Simulation summary

bare Si0.5Ge0.5(100), with buckled dimers (p(2×2)) versus amorphous SiO2 with 4.1 OH per nm², initial uptake of methylsilane with no inhibitor, precursor at 10 Pa
functional: transition-state theory on HSE06-D3(BJ)//r²SCAN+rVV10 (no better than guessing on published processes)
remark: r2SCAN+rVV10 missed its lab check on sticking probabilities; first steps on ideal surfaces, not a film's selectivity; one patch of a glass that a learned potential made; the slab has a lower form; this approach missed its lab check on selectivity
log10 of the uptake rate on bare SiGe over that on SiO2 (400 °C): 9.8